Pt5Al (11-20) (P-62m, #189); r2SCAN; surface energy: 1.6 J/m2
AlHf3N5 (2-1-11) (P-31m, #162); r2SCAN (remark: may be polar); surface energy: 1.2 J/m2
PbMg2O4 (110) (P4122, #91); r2SCAN; surface energy: 1.2 J/m2
Gd3CuO6 (1-10) (P-1, #2); r2SCAN; surface energy: 1.1 J/m2
Ag7Bi8As9 (001) (Pm, #6); r2SCAN+rVV10; surface energy: 0.5 J/m2
Sc6Nb2C7 (Fm-3m), (100) surface; r2SCAN; surface energy: 1.4 J/m2
ScTi3Ru6Si2 (132) (Immm, #71); r2SCAN; surface energy: 2.5 J/m2
rhombohedral perovskite LaCuO3 (10-14); r2SCAN+U; surface energy: 1.2 J/m2
CaLa3Sb4S12 (10-1) (P1, #1); r2SCAN; surface energy: 0.2 J/m2
TlTa6Se8 (10-10) (P-6, #174); r2SCAN; surface energy: 0.7 J/m2
BaCuSi (P63/mmc), (10-13) surface; r2SCAN+rVV10; surface energy: 0.8 J/m2
RbPb26Se26F (11-26) (R3m, #160); r2SCAN (remark: perhaps lowered by a distortion); surface energy: 0.3 J/m2
Zn2Sn3Ta2O13 (103) (P-1, #2); r2SCAN; surface energy: 1.2 J/m2
Bi2Sn2S5 (100) (Pnma, #62); r2SCAN; surface energy: 0.1 J/m2
Ni2In2Sn (10-10) (P3m1, #156), non-spin-polarized; r2SCAN; surface energy: 0.9 J/m2
NbCoCuIn (111) (F-43m, #216); r2SCAN; surface energy: 1.9 J/m2